Within RPBE//rev-vdW-DF2, the reaction RuO3(OH)* + H* → RuO3* + H2O* on the Ru(10-11) surface (remark: this method puts whole depositions too far uphill; a bond is so stretched that an adsorbate may be little more than its pieces) is found to have an energy of reaction with all species adsorbed separately of 0.56 eV.

Within HSE06-D3(BJ)//r2SCAN+rVV10, the reaction O-H* + Ru(EtCp)(dmpd) → O-Ru(EtCp)* + Hdmpd (Ru(EtCp)(dmpd) = (2,4-dimethylpentadienyl)(ethylcyclopentadienyl)ruthenium) at a full inhibitor layer of (dimethylamino)trimethylsilane (bound by SiMe3(NMe2) + H* → SiC3H9* + C2H7N; 2.8 per nm²), less one molecule per cell, on amorphous SiO2 surface with an OH density of 4.1 nm⁻² (1.45 nm² supercell) (remark: not checked against measurements; one patch of a glass that a learned potential made; the slab has a lower form) is found to have an E(adsorbed products) − E(separated reactants) of 0.21 eV and an energy of the separated products relative to the separated reactants of 1.31 eV.

the reaction MoF5* + B* → MoF4* + BF* on the Mo(110) surface was studied in rev-vdW-DF2 (remark: this method puts whole depositions too far uphill), where its energy of reaction with all species adsorbed separately equals -1.00 eV.